At the r²SCAN+rVV10 level, the etch step *RuOF + *F → RuOF2(g) (the Ru is an adatom, and takes F from the terrace) on (0001) surface of ruthenium carrying 1.0 F per nm² on the terrace (1.01 nm^2 surface supercell) (remark: not checked against measurements; the open-shell product is less sure) shows a reaction energy including product desorption of 4.76 eV and a ΔE_des of the gaseous product of 4.61 eV. At the rev-vdW-DF2 level, CH₃NH₂* → CH₃* + NH₂* on Mo(110) (remark: not checked against measurements) shows a reaction energy with each species adsorbed separately of -1.22 eV.